Computed values

[r2SCAN] gallium tantalate (GaTaO₄) (space group Cmmm, #65): D_calc = 8.01 g/cm³, ΔE vs. competing phases = 30 meV atom⁻¹, atomisation energy per atom = 6.35 eV per atom
[r2SCAN] CaB2O4 (space group Pbcn): D_calc = 2.71 g/cm³, ΔE vs. competing phases = 22 meV atom⁻¹, atomisation energy per atom = 6.60 eV per atom; vs observed: density 2.702 g/cm³ (I)
[r2SCAN+rVV10] In₄O₆F (space group P4̄3m, #215): D_calc = 6.93 g/cm³, ΔE vs. competing phases = 350 meV atom⁻¹, atomisation energy per atom = 4.20 eV per atom, Fermi-level density of states = 0.35 per eV per atom
[r2SCAN] Bi₇TaH₂ (space group C2/m, #12): D_calc = 9.25 g/cm³, ΔE vs. competing phases = 40 meV atom⁻¹, atomisation energy per atom = 2.87 eV per atom, Fermi-level density of states = 0.14 per eV per atom
[r2SCAN] Tc₃Mo₂Nb₃ (space group Pmmm, #47): D_calc = 9.97 g/cm³, ΔE vs. competing phases = 34 meV atom⁻¹, atomisation energy per atom = 6.45 eV per atom, Fermi-level density of states = 0.34 per eV per atom
[r2SCAN+rVV10] CaCs₂GeCl₆ (space group Fm3̄m, #225): D_calc = 3.26 g/cm³, ΔE vs. competing phases = 30 meV atom⁻¹, atomisation energy per atom = 3.69 eV per atom
[r2SCAN] ZnPd₃Ca₂ (space group R3̄m, #166): D_calc = 6.90 g/cm³, ΔE vs. competing phases = -36 meV atom⁻¹, atomisation energy per atom = 3.72 eV per atom, Fermi-level density of states = 0.30 per eV per atom
[r2SCAN+rVV10] Cd₄Sb₃As (space group P2₁, #4): D_calc = 6.73 g/cm³, ΔE vs. competing phases = 8 meV atom⁻¹, atomisation energy per atom = 2.19 eV per atom
[r2SCAN] Pd₃Te₄ (space group Fd3̄m, #227): D_calc = 7.76 g/cm³, ΔE vs. competing phases = 22 meV atom⁻¹, atomisation energy per atom = 3.39 eV per atom, Fermi-level density of states = 0.60 per eV per atom
[r2SCAN] Al₇MgO (space group P4/nmm, #129): D_calc = 2.78 g/cm³, ΔE vs. competing phases = 107 meV atom⁻¹, atomisation energy per atom = 3.85 eV per atom, Fermi-level density of states = 0.28 per eV per atom
[r2SCAN+rVV10] SnGeS₂ (space group P2₁, #4): D_calc = 4.31 g/cm³, ΔE vs. competing phases = 68 meV atom⁻¹, atomisation energy per atom = 3.77 eV per atom
[r2SCAN] LaOSe (space group Cmce, #64): D_calc = 6.16 g/cm³, ΔE vs. competing phases = 29 meV atom⁻¹, atomisation energy per atom = 5.94 eV per atom
[r2SCAN] GeSiO4 (space group P3121): D_calc = 3.50 g/cm³, atomisation energy per atom = 5.70 eV per atom
[r2SCAN] Ni₂AsO₄Cl (space group I4₁/amd, #141): D_calc = 4.55 g/cm³, ΔE vs. competing phases = 88 meV atom⁻¹, atomisation energy per atom = 4.29 eV per atom
[PBEsol] NbTiN₂ (space group P6₃/mmc, #194): D_calc = 7.09 g/cm³, ΔE vs. competing phases = 26 meV atom⁻¹, Fermi-level density of states = 0.62 per eV per atom
[PBEsol] ZnZr₃ (space group P4/mmm, #123): D_calc = 6.95 g/cm³, ΔE vs. competing phases = 25 meV atom⁻¹, Fermi-level density of states = 1.01 per eV per atom
[r2SCAN+U] HgNiMn2O6 (space group Cmcm): D_calc = 6.38 g/cm³, ΔE vs. competing phases = 56 meV atom⁻¹
[r2SCAN] ErLi₅O₄ (space group P2/c, #13): D_calc = 4.66 g/cm³, ΔE vs. competing phases = 32 meV atom⁻¹
[r2SCAN] Hf4NbOsBi2 (space group I4/mcm): D_calc = 13.67 g/cm³, ΔE vs. competing phases = 47 meV atom⁻¹, atomisation energy per atom = 5.88 eV per atom, Fermi-level density of states = 0.70 per eV per atom
[r2SCAN+rVV10] As₂Se₂S (space group C2/m, #12): D_calc = 4.76 g/cm³, ΔE vs. competing phases = 36 meV atom⁻¹, atomisation energy per atom = 3.04 eV per atom
[r2SCAN] ζ-Ta₄C₃: D_calc = 14.69 g/cm³, ΔE vs. competing phases = -3 meV atom⁻¹, atomisation energy per atom = 8.48 eV per atom, Fermi-level density of states = 0.20 per eV per atom
[r2SCAN+rVV10] Bi₂AlCs₃ (space group Immm, #71): D_calc = 4.58 g/cm³, ΔE vs. competing phases = 33 meV atom⁻¹, atomisation energy per atom = 2.34 eV per atom
[r2SCAN] zinc metatitanate (ZnTiO₃) (space group C2/m, #12): D_calc = 4.84 g/cm³, ΔE vs. competing phases = 51 meV atom⁻¹, atomisation energy per atom = 5.55 eV per atom; vs observed: ZnTiO3 (R-3): density 5.12 g/cm³ (298 K)
[r2SCAN] Zr3Re3O (space group Fd-3m): D_calc = 12.32 g/cm³, ΔE vs. competing phases = 36 meV atom⁻¹, Fermi-level density of states = 0.84 per eV per atom